Calculated properties

Formula  Space group  Functional  Remark  Enthalpy of mixing ΔH_mix from the C2/m end members MnAu6Ag2 and MnAu6Cd2 [meV atom⁻¹]
MnAu6CdAg  Cm, No. 8  LDA  doubtful: it includes the strain energy of another functional's geometry  -10.70